We ran r2SCAN+rVV10 on an isolated slab with 6 metal-atom layers built from bulk antipolar Pbca HfO2 in the (001) orientation (2 adsorbed HF per face per 52 Å² surface unit cell, indices based on a 10.0 × 5.2 × 5.0 Å unit cell) (remark: not checked against measurements) and found that its mean bond length of F bound to 1 cation (at the surface) is 1.91 Å, its mean Bader charge of F bound to 1 cation (at the surface) is -0.70 e, its mean bond length of O bound to 3 cations (at the surface) is 2.08 Å, its mean Bader charge of O bound to 3 cations (at the surface) is -1.27 e, its mean bond length of O bound to 4 cations (at the surface) is 2.19 Å and its mean Bader charge of O bound to 4 cations (at the surface) is -1.35 e.
We ran r2SCAN+rVV10 on a free-standing (101) slab of polar orthorhombic (Pca21) ZrO2 with 8 cation layers (c as the polar axis, 2 O removed from each side per 37 Å² cell, 2 F added for every O removed) (remark: not checked against measurements; it may have no barrier to the lower form; only metastable) and found that its mean bond length of F bound to 1 cation (at the polarization's positive face) is 1.89 Å, its mean Bader charge of F bound to 1 cation (at the polarization's positive face) is -0.68 e, its mean bond length of F bound to 2 cations (at the polarization's positive face) is 2.18 Å, its mean Bader charge of F bound to 2 cations (at the polarization's positive face) is -0.77 e, its mean bond length of O bound to 3 cations (at the polarization's positive face) is 2.10 Å and its mean Bader charge of O bound to 3 cations (at the polarization's positive face) is -1.29 e.
When a slab model of the monoclinic Hf0.5Zr0.5O2 (100) surface (P21/c, free-standing, 6 cation layers) (Hf and Zr ordered in alternating planes, 1 × (O → 2 F) per face per 27 Å² surface cell) is calculated with r2SCAN+rVV10 (remark: not checked against measurements), the mean bond length of F bound to 1 cation (at the face with the higher vacuum level) is 1.91 Å, the mean Bader charge of F bound to 1 cation (at the face with the higher vacuum level) is -0.69 e, the mean bond length of F bound to 2 cations (at the face with the higher vacuum level) is 2.09 Å, the mean Bader charge of F bound to 2 cations (at the face with the higher vacuum level) is -0.73 e, the mean bond length of O bound to 2 cations (at the face with the higher vacuum level) is 1.95 Å and the mean Bader charge of O bound to 2 cations (at the face with the higher vacuum level) is -1.17 e.